Ag₂GaFeTe₄ [I4̄] by LDA → average DOS within approximately ±0.2 eV of the Fermi level 0.682 states/eV per atom, spin polarization near the Fermi level -13.99 %, highest spin magnetic moment among all atomic sites 2.540 μB
LaZrBr₂, sheet, in-plane ε_xx = ε_yy = +2.4% by PBEsol → average DOS within approximately ±0.2 eV of the Fermi level 1.210 states/eV per atom
RuCo₃Si₄ [R3], (0001) biaxial strain, ε = +2% by PBEsol → average DOS within approximately ±0.2 eV of the Fermi level 0.638 states/eV per atom, spin polarization near the Fermi level -46.02 %, highest spin magnetic moment among all atomic sites 0.265 μB
NbTaC₂ [R3̄m] by optB88-vdW → average DOS within approximately ±0.2 eV of the Fermi level 0.340 states/eV per atom, avg. Fermi velocity v_F 7.208 10⁵ m/s
TiCu [P6̄m2], at 7.5 GPa by SCAN → average DOS within approximately ±0.2 eV of the Fermi level 0.931 states/eV per atom, avg. Fermi velocity v_F 3.308 10⁵ m/s
NbAsI [P6̄m2] by PW91 (remark: doubtful) → average DOS within approximately ±0.2 eV of the Fermi level 0.477 states/eV per atom
NaBi3 [Pm-3m] by PBEsol → average DOS within approximately ±0.2 eV of the Fermi level 0.568 states/eV per atom
Nb₆CN₂ [P3̄m1], (0001) biaxial strain, ε = -3% by PBE (remark: doubtful: the average over energy may be far from the value at the Fermi level itself, and can even change the other way) → average DOS within approximately ±0.2 eV of the Fermi level 0.469 states/eV per atom
MnFeCo₃Ni₃ [P4̄m2] by vdW-DF → average DOS within approximately ±0.2 eV of the Fermi level 1.115 states/eV per atom, spin polarization near the Fermi level -6.00 %, highest spin magnetic moment among all atomic sites 2.853 μB
LaRu₂P₂ [I4/mmm] by PBE → average DOS within approximately ±0.2 eV of the Fermi level 0.459 states/eV per atom
Zn₃SeTe₂ [P3̄m1] by LDA → average DOS within approximately ±0.2 eV of the Fermi level 0.411 states/eV per atom
Pd₂GeSi [Pmn2₁], (001) biaxial strain, ε = -0.75% by rSCAN → average DOS within approximately ±0.2 eV of the Fermi level 0.243 states/eV per atom
Ru₃Ir [Pmm2], (010) biaxial strain, ε = -0.75% by LDA (VWN) → average DOS within approximately ±0.2 eV of the Fermi level 0.807 states/eV per atom, avg. Fermi velocity v_F 5.867 10⁵ m/s
MnP-type iron monophosphide, [100], [001] shear strain component = +3% by PBEsol → average DOS within approximately ±0.2 eV of the Fermi level 0.289 states/eV per atom, highest spin magnetic moment among all atomic sites 0.579 μB, energy difference ΔE with respect to the unstrained lattice 4.966 meV/atom, shearing stress 4.835 GPa [observed: unstrained FeP (MnP type, Pnma): ordered moment 0.41 μB (for Fe, double helix)]
Cu3Au-type NbIr₃ by PBEsol → average DOS within approximately ±0.2 eV of the Fermi level 0.389 states/eV per atom, avg. Fermi velocity v_F 6.127 10⁵ m/s, arithmetic mean of the Voigt and Reuss shear moduli 221.8 GPa, E_Hill 548.2 GPa, c11 566.6 GPa, c12 235.6 GPa
In₂GaNAs₂ [Imm2] by PBE → average DOS within approximately ±0.2 eV of the Fermi level 0.108 states/eV per atom, arithmetic mean of the Voigt and Reuss shear moduli 31.37 GPa, E_Hill 81.10 GPa